{"formula": "MgHgZn2S4", "sg": "Pm, no. 6", "xc": "DFT-LDA", "remark": "doubtful: it includes the strain energy of another functional's geometry", "energy relative to the composition-weighted average of HgZnS2 and MgZnS2 in their R3m forms [meV per atom]": -1.928}